HSE06 gives the (110) surface of olivine FePO4 (Pnma) (ending in half a plane of O over Fe, half a plane of O and P, from the bulk band edges) an IP of 9.36 eV.
r2SCAN gives monoclinic OsSbS (100) (P2_1/c, No. 14) (Sb termination above Os, from the bulk band edges) an IP of 4.90 eV.